Calculated properties

| crystal | system | functional | remark | electric quadrupole coupling constant C_Q of the O-17 nucleus [MHz] |
|---|---|---|---|---|
| amorphous InGaZnO4 generated with a cooling rate of 270 K/ps | O atom (bonded to 1 In, 1 Ga and 2 Zn; 3.23 Å from the defect) at an O vacancy (charge +2; the missing O was bonded to 2 In and 2 Zn; nearest metals Zn at 1.6 Å, Zn at 1.9 Å, In at 2.5 Å, In at 2.6 Å and Ga at 3.0 Å) | HSE06 on r2SCAN geometries | such values missed their lab check; a learned potential made the glass; includes a lasting rearrangement of the glass | -1.35 |